First-principles data

With PBEsol, we obtain for the neutral Sc_i defect in trigonal Sc3Pt2Sn3 [No. 157] (supercell of 24 atoms) a density of electronic states g(E) within roughly 0.4 eV on either side of the Fermi level of 0.492 states/eV per atom.
With LDA, we obtain for the In_Al defect in tetragonal MoCo3Al2 [No. 123] (dopant: In, 25%) a density of electronic states g(E) within roughly 0.4 eV on either side of the Fermi level of 0.646 states/eV per atom.
With HSE06, we obtain for Ni substituting for Si in ThSiSe [I4/mmm] (1 in 10) (remark: doubtful) a ΔE_sub of 0.78 eV.
Calculations on the (11-20) surface plane of rhombohedral Sc4Pd2AuIn [No. 166] (11.8 Å thin film) with r2SCAN yield an average nearest-neighbor distance ⟨dNN⟩ of 2.784 Å, an extent of the slab's atomic coordinates along the surface normal of 10.24 Å and a closest atom–atom distance of 2.602 Å.
Calculations on orthorhombic Ti2TaRuAl4 [No. 25] with r2SCAN yield a density of electronic states g(E) within roughly 0.4 eV on either side of the Fermi level of 0.628 states/eV per atom.
With r2SCAN, we obtain for the neutral Ag_i defect in tetragonal Mg5RhAg [No. 123] (28 atoms per supercell, pure elements as reference) a defect formation energy of -0.71 eV.
With EAM (force field), we obtain for tetragonal FePd4 [No. 87] a c44 of 81.66 GPa, a highest Γ-point phonon frequency of the simulation cell of 206.6 cm⁻¹, a ν_VRH of 0.374, a polycrystalline longitudinal elastic wave velocity vl of 4.908 km s⁻¹, a S-wave velocity of the polycrystalline material of 2.199 km s⁻¹ and a θD from elastic constants of 305.4 K.
With OFR2, we obtain for the neutral Ni_Zn defect (site 3 of 3) in orthorhombic Ni4AuZn3 [No. 51] (32 atoms per supercell, pure elements as reference) (remark: doubtful: it includes the strain energy of another functional's geometry) a defect formation energy of 0.70 eV.